formula	symmetry	case	theory	remark	result
isolated In⁰–Sb⁰ atom pair	-	lowest electronic state found, head-on collision, by centre-of-mass energy	scalar-relativistic CCSD(T)	not checked against measurements; less sure, as one determinant describes the pair poorly	distance of closest approach (at 300 eV) 0.993 Å
silicon (100) surface in the 2×1 reconstruction with one hydrogen atom bonded to each dimer atom	-	surface Si atom (bonded to 3 Si, and to Si of the adsorbate; 0.1 Å above the adsorbate-free surface's top heavy atom) beside the adsorbed product of the step Si-H* + SiMe3(NMe2) → Si-SiMe3* + HNMe2, coverage 0.85 per nm²	r2SCAN+rVV10	the product may have lower forms	shortest bond length Si-Si 2.36 Å; longest bond length Si-Si 2.42 Å; bond length Si-Si (to the adsorbate) 2.37 Å
zinc-blende GaP	F-43m	vacancy of P, charge +2, spin 1/2, about C3v symmetry, nucleus: Ga with 3 P at 2.31 Å, 4.32 Å from the atom with the most spin	r2SCAN on HSE06 geometries	this charge is never the stable one; the isotropic part lacks core polarization; in a test radical the isotropic part was over 25% off the all-electron value	isotropic ⁶⁹Ga hyperfine coupling a 35.1 MHz; axial ⁶⁹Ga hyperfine coupling b (A∥ = a + 2b) 23.6 MHz
bare TiN(100)	-	reaction [C2H6N]* + HfCl4 → Cl* + [C2H6N]HfCl3* at a full inhibitor layer of bis(dimethylamino)dimethylsilane (bound by SiMe2(NMe2)2 → SiC4H12N* + C2H6N*; 1.1 per nm²), less one molecule per cell,, 1.78 nm² cell, gas at 10 Pa	transition-state theory on r2SCAN+rVV10	not checked against measurements; from a constrained structure, not a true saddle; the top lies beyond the product, and no barrier on the way was located; with estimated vibrations	log10 of the prefactor of the reaction from the adsorbed state in s⁻¹ (250 °C) 13.1
α-cristobalite SiO2(101) with a single-silanol density of 4.9 nm⁻²	-	band of the C-H stretch of CH bonded to two C and Hf (5 modes per cell) at the reacting site before the step O-Hf(C5H5)(NMe2)2* → O-HfH(C5H5)(NMe2)* + MeN=CH2 (earlier: HfCp(NMe2)3 binds at O-H and loses NMe2 as HNMe2), 1.6 nm² cell	rev-vdW-DF2	not checked against measurements	infrared intensity (per cell, field normal to the surface) 4.7 km/mol
amorphous In-Ga oxide (In:Ga = 1:1)	-	O atom (neighbours Ga at 1.87 Å (which has 4 O), In at 2.04 Å (4 O), In at 2.20 Å (4 O); 2.53 Å from the defect) at an O vacancy (charge 0; the missing O was bonded to 3 In; nearest metals In at 1.8 Å, In at 2.0 Å, In at 2.0 Å, Ga at 3.2 Å and In at 3.6 Å), 1 eV broadening, energy scale calibrated to ZnO's measured peak	r2SCAN with half a core hole	not checked against measurements; a learned potential made the glass	peak cross-section of the O K-edge absorption (1st of 3 peaks) 0.84 Mb; peak cross-section of the O K-edge absorption (2nd of 3 peaks) 0.94 Mb; peak cross-section of the O K-edge absorption (3rd of 3 peaks) 0.65 Mb
bare C54-TiSi2(001)	-	Si atom (in C3H9Si; bonded to 3 C, and to Si of the surface) of reacted SiHMe3 (split into C3H9Si (on Si and Ti) and H (on Si and Ti)), coverage 0.64 per nm²	RPBE ΔSCF on r2SCAN+rVV10 geometries	not checked against measurements; the thin slab distorts; the surface is metastable, as it has a lower form; other products may be lower	core-level Si 2p3/2 binding-energy shift (relative to Si bonded to H and 3 C in gaseous SiHMe3, after adding the adsorbate-free surface's work function) -2.09 eV
a-Al2O3 with an OH site density of 7.2 sites/nm²	-	tetrakis(dimethylamido)zirconium adsorbed, 1.11 nm² cell, gas at 10 Pa	transition-state theory on r2SCAN+rVV10	not checked against measurements; crowded by its periodic images; includes a surface proton's move; one patch of a glass that a learned potential made; the slab has a lower form	log10 of the equilibrium fractional coverage by the intact molecule, ignoring reactions (250 °C) -0.3